We ran LAK on r²SCAN geometries on an O atom (bonded to 1 Ga and 2 Zn; 3.35 Å from the defect) at interstitial H (charge -1; as a hydroxyl; nearest metals Ga at 2.5 Å, Zn at 2.5 Å, In at 2.6 Å, In at 2.6 Å and Zn at 3.3 Å) in InGaZnO$_{4}$ (amorphous, quench rate = 3 K/ps) (remark: such values missed their lab check; a learned potential made the glass; it may ionize in a larger cell; metals trap two of the electrons, and in HSE06 such forms are almost never as stable as charge +1) and found that its C_Q (e²qQ/h) of ¹⁷O is 2.82 MHz.